Simulation summary

With TASK, we obtain for an O vacancy near the interface of amorphous Al2O3 on bixbyite In2O3(001) (0.0 Å into the bixbyite In2O3 from interface 1, at a site bonded to 1 Al + 2 In) (remark: one site in one model; not converged with the cell's size; the same calculation in HSE06 missed its lab check) a charge-transition level (+2/0) above the valence band edge of bixbyite In2O3 of 1.67 eV.